First-principles data

2D Ga2Se3 monolayer of the α-In2Se3 structure type, under -4% biaxial strain, uniform switching at fixed cell, starting from the lower metal fourfold and the upper sixfold, s measured as path length over all atoms by r2SCAN+rVV10 (remark: not checked against measurements) → ΔV at s = 0.3 Å (vacuum above minus vacuum below) -1.35 V, ΔV at s = 0.61 Å (vacuum above minus vacuum below) -1.24 V, ΔV at s = 0.92 Å (vacuum above minus vacuum below) -1.06 V, ΔV at s = 1.22 Å (vacuum above minus vacuum below) -0.78 V, ΔV at s = 1.52 Å (vacuum above minus vacuum below) -0.48 V, ΔV at s = 1.8 Å (vacuum above minus vacuum below) -0.20 V